DFT results

When MnV₄S₈ [P6₃/mmc] is calculated with r2SCAN, the G-modulus is 45.9 GPa, the Young's modulus E is 110 GPa, the negative ratio of transverse to axial strain is 0.19, the ρ_calc is 3.84 g/cm^3, the bulk modulus is 54.2 GPa and the elastic anisotropy index Aᵁ is 0.96. We ran r²SCAN+rVV10 on C15H11NS [Cmc21] and found that its G-modulus is 5.6 GPa, its Young's modulus E is 14.5 GPa, its negative ratio of transverse to axial strain is 0.30, its ρ_calc is 1.43 g/cm^3, its bulk modulus is 11.6 GPa and its elastic anisotropy index Aᵁ is 1.3. When C32H28MnO10 [P-1] is calculated with r²SCAN+rVV10, the G-modulus is 8.6 GPa, the Young's modulus E is 22.6 GPa, the negative ratio of transverse to axial strain is 0.32, the ρ_calc is 1.54 g/cm^3, the bulk modulus is 14.3 GPa and the elastic anisotropy index Aᵁ is 12. When Ni₃Ga₂ [R-3m] is calculated with r2SCAN, the G-modulus is 57.8 GPa, the Young's modulus E is 157 GPa, the negative ratio of transverse to axial strain is 0.35, the ρ_calc is 8.98 g/cm^3, the bulk modulus is 178 GPa and the elastic anisotropy index Aᵁ is 5.7.